DFT results

At the r2SCAN level, As on O's site in monoclinic ZrO2 (space group P21/c) (on the O site with 4 Zr neighbours at a mean 2.21 Å, net spin 0 μB at charge +3 and 1 μB at charge +2, in a metastable form at charge +2) (remark: it has rearranged away from the named sites; one charge is never the lowest (negative U); such values missed their lab check) shows a Franck–Condon shift d_FC in charge state +3, from the geometry of charge state +2 of 0.79 eV, a HR factor, q = +3, starting at the q = +2 geometry of 16, an effective phonon energy ħΩ in charge state +3, along the +3/+2 configuration coordinate of 40 meV and an effective phonon energy ħΩ in charge state +2, along the +3/+2 configuration coordinate of 34 meV.

According to r2SCAN, a defect pair of C at a substitutional site and C at a substitutional site in Ge-I (net spin 0 μB at charge -2 and 1 μB at charge -3, in a metastable form at charge -2) (remark: a lower electronic state was found; the pair isn't bound at some charges; such values missed their lab check) has a Franck–Condon shift d_FC in charge state -2, from the geometry of charge state -3 of 0.07 eV, a HR factor, q = -2, starting at the q = -3 geometry of 4.9, an effective phonon energy ħΩ in charge state -2, along the -2/-3 configuration coordinate of 15 meV, a Franck–Condon shift d_FC in charge state -3, from the geometry of charge state -2 of 0.10 eV, a HR factor, q = -3, starting at the q = -2 geometry of 5.8 and an effective phonon energy ħΩ in charge state -3, along the -2/-3 configuration coordinate of 17 meV.

At the r2SCAN level, the H interstitial in zinc-blende AlAs (net spin 0 μB at charge +1 and 1 μB at charge 0) (remark: a lower electronic state was found; one charge is never the lowest (negative U); such values missed their lab check) shows a Franck–Condon shift d_FC in charge state +1, from the geometry of charge state 0 of 1.58 eV.

At the HSE06 level, Ti on C's site in C (space group Fd-3m) (net spin 0 μB at charge 0 and 1 μB at charge -1) (remark: such values missed their lab check) shows a Franck–Condon shift d_FC in charge state 0, from the geometry of charge state -1 of 0.11 eV, a HR factor, q = 0, starting at the q = -1 geometry of 3.0, an effective phonon energy ħΩ in charge state 0, along the 0/-1 configuration coordinate of 36 meV, a Franck–Condon shift d_FC in charge state -1, from the geometry of charge state 0 of 0.76 eV, a HR factor, q = -1, starting at the q = 0 geometry of 24 and an effective phonon energy ħΩ in charge state -1, along the 0/-1 configuration coordinate of 32 meV.

At the r2SCAN level, As substituting for Al in α-Al₂O₃ (net spin 0 μB at charge -2 and 1 μB at charge -3) (remark: one charge is never the lowest (negative U); from an extrapolated curve; such values missed their lab check) shows a Franck–Condon shift d_FC in charge state -3, from the geometry of charge state -2 of 1.93 eV and a HR factor, q = -3, starting at the q = -2 geometry of 43.

At the HISS level, a defect pair of Mg substituting for Ga and a N monovacancy in α-GaN (net spin 1 μB at charge +1 and 0 μB at charge 0) (remark: one charge is never the lowest (negative U); such values missed their lab check) shows a Franck–Condon shift d_FC in charge state +1, from the geometry of charge state 0 of 0.98 eV, a HR factor, q = +1, starting at the q = 0 geometry of 39, an effective phonon energy ħΩ in charge state +1, along the +1/0 configuration coordinate of 22 meV, a Franck–Condon shift d_FC in charge state 0, from the geometry of charge state +1 of 1.05 eV, a HR factor, q = 0, starting at the q = +1 geometry of 38 and an effective phonon energy ħΩ in charge state 0, along the +1/0 configuration coordinate of 25 meV.

At the r2SCAN level, a defect pair of Ge at a substitutional site and a Si interstitial in diamond cubic Si (space group #227) (net spin 0 μB at charge +2 and 1 μB at charge +1) (remark: one charge is never the lowest (negative U); such values missed their lab check) shows a Franck–Condon shift d_FC in charge state +2, from the geometry of charge state +1 of 0.35 eV, a HR factor, q = +2, starting at the q = +1 geometry of 17, an effective phonon energy ħΩ in charge state +2, along the +2/+1 configuration coordinate of 20 meV and an effective phonon energy ħΩ in charge state +1, along the +2/+1 configuration coordinate of 17 meV.

At the DD-r2SCAN level, the B interstitial in quartz (SiO₂) (space group #154) (net spin 0 μB at charge +1 and 1 μB at charge 0, in a metastable form at charge +1) (remark: one charge is never the lowest (negative U); such values missed their lab check) shows a Franck–Condon shift d_FC in charge state +1, from the geometry of charge state 0 of 1.60 eV, a HR factor, q = +1, starting at the q = 0 geometry of 48, an effective phonon energy ħΩ in charge state +1, along the +1/0 configuration coordinate of 28 meV, a Franck–Condon shift d_FC in charge state 0, from the geometry of charge state +1 of 1.75 eV, a HR factor, q = 0, starting at the q = +1 geometry of 47 and an effective phonon energy ħΩ in charge state 0, along the +1/0 configuration coordinate of 32 meV.

According to r2SCAN, vanadium substituting for Ga in β-Ga₂O₃ (space group #12) (on the Ga site with 6 O neighbours at a mean 2.00 Å, net spin 0 μB at charge +2 and 1 μB at charge +1, in a metastable form at charge +2) (remark: such values missed their lab check) has a Franck–Condon shift d_FC in charge state +2, from the geometry of charge state +1 of 0.89 eV, a HR factor, q = +2, starting at the q = +1 geometry of 22, an effective phonon energy ħΩ in charge state +2, along the +2/+1 configuration coordinate of 33 meV, a Franck–Condon shift d_FC in charge state +1, from the geometry of charge state +2 of 1.02 eV, a HR factor, q = +1, starting at the q = +2 geometry of 25 and an effective phonon energy ħΩ in charge state +1, along the +2/+1 configuration coordinate of 34 meV.

At the DD-r2SCAN level, a defect pair of Ga substituting for Al and an Al monovacancy in wurtzite AlN (net spin 3 μB at charge 0 and 2 μB at charge -1) (remark: such values missed their lab check) shows a Franck–Condon shift d_FC in charge state 0, from the geometry of charge state -1 of 0.71 eV, a HR factor, q = 0, starting at the q = -1 geometry of 11, an effective phonon energy ħΩ in charge state 0, along the 0/-1 configuration coordinate of 57 meV, a Franck–Condon shift d_FC in charge state -1, from the geometry of charge state 0 of 0.73 eV, a HR factor, q = -1, starting at the q = 0 geometry of 11 and an effective phonon energy ħΩ in charge state -1, along the 0/-1 configuration coordinate of 60 meV.

At the HISS level, Rh on Si's site in 3C-SiC (space group F-43m) (net spin 0 μB at charge +1 and 1 μB at charge 0) (remark: such values missed their lab check) shows a Franck–Condon shift d_FC in charge state +1, from the geometry of charge state 0 of 0.34 eV, a HR factor, q = +1, starting at the q = 0 geometry of 4.9, an effective phonon energy ħΩ in charge state +1, along the +1/0 configuration coordinate of 61 meV, a Franck–Condon shift d_FC in charge state 0, from the geometry of charge state +1 of 0.35 eV, a HR factor, q = 0, starting at the q = +1 geometry of 4.9 and an effective phonon energy ħΩ in charge state 0, along the +1/0 configuration coordinate of 63 meV.

According to HISS, Zn on Ti's site in anatase TiO2 (space group I41/amd) (net spin 2 μB at charge +2 and 1 μB at charge +1) (remark: the same atoms are lower as another defect; from an extrapolated curve; such values missed their lab check) has a Franck–Condon shift d_FC in charge state +2, from the geometry of charge state +1 of 1.49 eV and a HR factor, q = +2, starting at the q = +1 geometry of 32.

At the HSE06 level, a defect pair of P substituting for Ge and a Si monovacancy in zinc-blende SiGe (space group #216) (an ordered alloy, net spin 2 μB at charge -1 and 1 μB at charge -2) (remark: the spin is unsure; such values missed their lab check) shows a Franck–Condon shift d_FC in charge state -1, from the geometry of charge state -2 of 0.16 eV, a HR factor, q = -1, starting at the q = -2 geometry of 12, an effective phonon energy ħΩ in charge state -1, along the -1/-2 configuration coordinate of 14 meV, a Franck–Condon shift d_FC in charge state -2, from the geometry of charge state -1 of 0.15 eV, a HR factor, q = -2, starting at the q = -1 geometry of 11 and an effective phonon energy ħΩ in charge state -2, along the -1/-2 configuration coordinate of 14 meV.

According to HSE06, Nb on Mg's site in MgO (space group Fm-3m) (net spin 2 μB at charge +1 and 3 μB at charge 0) (remark: such values missed their lab check) has a Franck–Condon shift d_FC in charge state +1, from the geometry of charge state 0 of 1.23 eV, a HR factor, q = +1, starting at the q = 0 geometry of 15, an effective phonon energy ħΩ in charge state +1, along the +1/0 configuration coordinate of 78 meV, a Franck–Condon shift d_FC in charge state 0, from the geometry of charge state +1 of 1.26 eV, a HR factor, q = 0, starting at the q = +1 geometry of 16 and an effective phonon energy ħΩ in charge state 0, along the +1/0 configuration coordinate of 77 meV.

At the HSE06 level, Pd substituting for In in c-In₂O₃ (on the In site with 6 O neighbours at a mean 2.18 Å, net spin 0 μB at charge +1 and 1 μB at charge 0) (remark: such values missed their lab check) shows a Franck–Condon shift d_FC in charge state +1, from the geometry of charge state 0 of 1.20 eV, a HR factor, q = +1, starting at the q = 0 geometry of 24, an effective phonon energy ħΩ in charge state +1, along the +1/0 configuration coordinate of 48 meV and an effective phonon energy ħΩ in charge state 0, along the +1/0 configuration coordinate of 38 meV.

At the HISS level, a defect pair of Ca substituting for Hf and an O monovacancy in monoclinic HfO₂ (space group #14) (on the O site with 3 Hf neighbours at a mean 2.08 Å, net spin 0 μB at charge +2 and 1 μB at charge +1, in a metastable form at charge +2) (remark: may be a broken-symmetry spin state; one charge is never the lowest (negative U); from an extrapolated curve; such values missed their lab check) shows a Franck–Condon shift d_FC in charge state +2, from the geometry of charge state +1 of 1.35 eV and a HR factor, q = +2, starting at the q = +1 geometry of 43.

At the HSE06 level, N substituting for O in cuprite Cu₂O (net spin 1 μB at charge 0 and 0 μB at charge -1) (remark: such values missed their lab check) shows a Franck–Condon shift d_FC in charge state 0, from the geometry of charge state -1 of 0.08 eV, a HR factor, q = 0, starting at the q = -1 geometry of 5.9, an effective phonon energy ħΩ in charge state 0, along the 0/-1 configuration coordinate of 8 meV, a Franck–Condon shift d_FC in charge state -1, from the geometry of charge state 0 of 0.08 eV, a HR factor, q = -1, starting at the q = 0 geometry of 6.2 and an effective phonon energy ħΩ in charge state -1, along the 0/-1 configuration coordinate of 8 meV.

At the HISS level, a Hf monovacancy in HfZrO₄ (space group #7) (net spin 0 μB at charge -2 and 1 μB at charge -3, in a metastable form at charge -3) (remark: a lower electronic state was found; one charge is never the lowest (negative U); from an extrapolated curve; such values missed their lab check) shows a Franck–Condon shift d_FC in charge state -3, from the geometry of charge state -2 of 5.02 eV.

At the HSE06 level, a defect pair of antisite Ga on the Zn sublattice and an O interstitial in InGaZnO₄ (space group #10) (with its cations ordered, net spin 1 μB at charge 0 and 0 μB at charge -1) (remark: one charge is never the lowest (negative U); such values missed their lab check) shows a Franck–Condon shift d_FC in charge state 0, from the geometry of charge state -1 of 1.23 eV, a HR factor, q = 0, starting at the q = -1 geometry of 43, an effective phonon energy ħΩ in charge state 0, along the 0/-1 configuration coordinate of 25 meV, a Franck–Condon shift d_FC in charge state -1, from the geometry of charge state 0 of 1.77 eV, a HR factor, q = -1, starting at the q = 0 geometry of 60 and an effective phonon energy ħΩ in charge state -1, along the 0/-1 configuration coordinate of 27 meV.

According to DD-r2SCAN, vanadium substituting for Ge in rutile GeO₂ (space group #136) (net spin 0 μB at charge +1 and 1 μB at charge 0) (remark: such values missed their lab check) has a Franck–Condon shift d_FC in charge state +1, from the geometry of charge state 0 of 0.90 eV, a HR factor, q = +1, starting at the q = 0 geometry of 19, an effective phonon energy ħΩ in charge state +1, along the +1/0 configuration coordinate of 37 meV, a Franck–Condon shift d_FC in charge state 0, from the geometry of charge state +1 of 1.17 eV, a HR factor, q = 0, starting at the q = +1 geometry of 24 and an effective phonon energy ħΩ in charge state 0, along the +1/0 configuration coordinate of 41 meV.

At the HSE06 level, Cr substituting for Ga in CuAu-type InGaAs₂ (net spin 3 μB at charge 0 and 4 μB at charge -1) (remark: such values missed their lab check) shows a Franck–Condon shift d_FC in charge state 0, from the geometry of charge state -1 of 0.15 eV, a HR factor, q = 0, starting at the q = -1 geometry of 12, an effective phonon energy ħΩ in charge state 0, along the 0/-1 configuration coordinate of 11 meV, a Franck–Condon shift d_FC in charge state -1, from the geometry of charge state 0 of 0.15 eV, a HR factor, q = -1, starting at the q = 0 geometry of 12 and an effective phonon energy ħΩ in charge state -1, along the 0/-1 configuration coordinate of 11 meV.

At the HISS level, In on P's site in zinc-blende InP (space group F-43m) (net spin 1 μB at charge -1 and 0 μB at charge -2) (remark: such values missed their lab check) shows a Franck–Condon shift d_FC in charge state -1, from the geometry of charge state -2 of 0.26 eV, a HR factor, q = -1, starting at the q = -2 geometry of 16, an effective phonon energy ħΩ in charge state -1, along the -1/-2 configuration coordinate of 15 meV, a Franck–Condon shift d_FC in charge state -2, from the geometry of charge state -1 of 0.29 eV, a HR factor, q = -2, starting at the q = -1 geometry of 16 and an effective phonon energy ħΩ in charge state -2, along the -1/-2 configuration coordinate of 17 meV.

At the HISS level, a defect pair of the O interstitial and the O interstitial in beta-Si₃N₄ (net spin 0 μB at charge 0 and 1 μB at charge -1, in a metastable form at charge -1) (remark: a lower electronic state was found; such values missed their lab check) shows a Franck–Condon shift d_FC in charge state 0, from the geometry of charge state -1 of 1.46 eV, a HR factor, q = 0, starting at the q = -1 geometry of 31, an effective phonon energy ħΩ in charge state 0, along the 0/-1 configuration coordinate of 43 meV, a Franck–Condon shift d_FC in charge state -1, from the geometry of charge state 0 of 1.45 eV, a HR factor, q = -1, starting at the q = 0 geometry of 29 and an effective phonon energy ħΩ in charge state -1, along the 0/-1 configuration coordinate of 46 meV.

At the HISS level, N on O's site in hexagonal La2O3 (space group P-3m1) (net spin 1 μB at charge 0 and 0 μB at charge -1) (remark: such values missed their lab check) shows a Franck–Condon shift d_FC in charge state 0, from the geometry of charge state -1 of 0.92 eV, a HR factor, q = 0, starting at the q = -1 geometry of 29, an effective phonon energy ħΩ in charge state 0, along the 0/-1 configuration coordinate of 25 meV, a Franck–Condon shift d_FC in charge state -1, from the geometry of charge state 0 of 0.93 eV, a HR factor, q = -1, starting at the q = 0 geometry of 29 and an effective phonon energy ħΩ in charge state -1, along the 0/-1 configuration coordinate of 25 meV.